| Crystal | Symmetry | Case | Method | Remark | Result |
|---|---|---|---|---|---|
| HfVW2O10 (hafnium vanadium tungsten oxide) | Cm | - | PBEsol+DMFT | - | largest lasting moment of a d shell in the paramagnet 0.956 μB; largest instantaneous moment of a d shell 1.632 μB; mass enhancement of the quasiparticles 2.434 |
| TiRuFeGe (titanium ruthenium iron germanide) | F-43m | (110) face, t_film = 4.2 Å | r2SCAN | doubtful | net moment 0.39 μB/atom |